First-principles data

- MgInVCl<sub>6</sub> in P312: PBEsol mean atomic volume 25.7 Å^3/atom
- Cu2ZnHfS4 in P-42m: LDA mean atomic volume 18.7 Å^3/atom
- ordered Cd<sub>0.6</sub>Zn<sub>0.4</sub>Se<sub>0.4</sub>Te<sub>0.6</sub> in Imm2: Stillinger-Weber (force field) mean atomic volume 29.1 Å^3/atom
- RuPt<sub>3</sub> in P4/mmm: r²SCAN+SOC mean atomic volume 14.8 Å^3/atom
- Co<sub>2</sub>Hf<sub>3</sub>Si<sub>4</sub> in C2/m: PBEsol mean atomic volume 14.7 Å^3/atom
- Cd<sub>2</sub>HgTe<sub>3</sub> in Cc: PBEsol mean atomic volume 34.3 Å^3/atom
- CrRu<sub>3</sub> in Pmmn: r²SCAN mean atomic volume 13.0 Å^3/atom
- SrCoN2 in Cmce: r²SCAN mean atomic volume 13.9 Å^3/atom
- CoNiPt2 in P4/mmm: PET-OMat-S (machine-learned potential) mean atomic volume 13.4 Å^3/atom
- CaZn<sub>2</sub>Al<sub>2</sub> in I4/mmm: PET-OMat-S (machine-learned potential) mean atomic volume 19.5 Å^3/atom
- CsLiCd<sub>3</sub>O<sub>4</sub> in Cm: MACE-MPA-0 (machine-learned potential) mean atomic volume 17.0 Å^3/atom
- Fe4Co3 in R-3m: MEAM (force field) mean atomic volume 11.6 Å^3/atom
- Fe<sub>3</sub>NiN in Pm-3m: TM mean atomic volume 10.5 Å^3/atom
- Ni2AuCu in P4mm: EAM (force field) mean atomic volume 12.8 Å^3/atom
- LiLuS<sub>2</sub> in I4<sub>1</sub>/amd: r²SCAN+D3(BJ) mean atomic volume 19.0 Å^3/atom
- Ta<sub>5</sub>Nb<sub>6</sub>Pd in Immm: PBEsol mean atomic volume 17.3 Å^3/atom
- NbWO5 in C2/c: PET-OMat-S (machine-learned potential) mean atomic volume 12.9 Å^3/atom
- Sc<sub>5</sub>NiAg<sub>4</sub> in P4/mmm: r²SCAN mean atomic volume 19.0 Å^3/atom
- V<sub>3</sub>Pd<sub>6</sub>CuAg<sub>2</sub> in Cmmm: BEEF-vdW mean atomic volume 15.3 Å^3/atom
- InGaAs2 in Cmmm: r²SCAN mean atomic volume 26.8 Å^3/atom
- Fe<sub>5</sub>Co<sub>3</sub>Pd<sub>2</sub> in C2/m: r²SCAN mean atomic volume 12.4 Å^3/atom
- Sc<sub>5</sub>SnBi<sub>4</sub> in I4/m: PET-MAD-S 1.6 (machine-learned potential) mean atomic volume 26.8 Å^3/atom
- BiAlTe<sub>3</sub> in P2<sub>1</sub>/m: r²SCAN mean atomic volume 38.1 Å^3/atom
- Ta<sub>2</sub>CN in Cmc2<sub>1</sub>: PET-OMAD-S (machine-learned potential) mean atomic volume 10.9 Å^3/atom